Computed values

crystal & space group & system & theory & remark & result & experiment \\
\hline
Cr23C6-type Fe23B6 & Fm-3m & C substituting for B, 1 in 6 & DFT (PBEsol) & - & spin polarization near the Fermi level -5.05 %; largest local magnetic moment (spin contribution) 2.492 μ_B & - \\
wurtzite-stannite Cu₂HgSiS₄ & - & Se(Hg) defect, site fraction 1/4 & DD-r2SCANH+SOC & - & calculated width of the largest electronic gap close to EF 0.991 eV; calculated occupied-unoccupied gap 0.438 eV & - \\
monoclinic ordered Ba₀.₅Sr₀.₅Tl₂O₂ & P2/m & - & DFT (LDA) & doubtful & hole conductivity effective mass (directional harmonic mean) 0.596 m_e & - \\
(010) monoclinic Zr₂Ti₂C₃ surface & C2/m & thickness t = 6.5 Å & hybrid DFT (HSE06) & - & D(E) averaged from about 0.2 eV below to about 0.2 eV above EF 0.405 states/eV per atom & - \\
NbCrGaC & P63mc & - & SevenNet-l3i5 (machine-learned potential) & - & elastic stiffness c44 64.71 GPa; ν_VRH 0.343; polycrystalline longitudinal elastic wave velocity vl 5.885 km s⁻¹; transverse wave speed cT in a polycrystalline solid 2.880 km s⁻¹; θD from elastic constants 407.6 K & - \\
hexagonal MnB₂ & P6/mmm & - & DFT (PBEsol) & not the ground state & length of lattice vector a 2.970 angstrom; cell parameter along the c axis 2.878 angstrom & a = 3.007, c = 3.037 Å (AlB2 type) \\
tetragonal Li₂TlAlSe₄ & I4̄ & - & r2SCAN0 & - & calculated width of the largest electronic gap close to EF 3.348 eV; calculated occupied-unoccupied gap 3.348 eV & - \\
Rb2TeSe2 & Cmc21 & - & DFT (PBEsol) & - & minimum optical phonon frequency ω_min at the Γ point (imaginary modes negative) 49.28 1/cm & - \\